First-principles data

crystal; space group; case; method; density of states within about 0.2 eV of the Fermi level [states/eV per atom]; energy relative to the unstrained cell [meV/atom]; mean in-plane stress, positive in tension [GPa]
BaRh2GaAs; I4mm, tetragonal; (100) biaxial strain, ε_∥ = +1%, ε_⊥ = 0; optB88-vdW; 0.325; 1.911; 1.367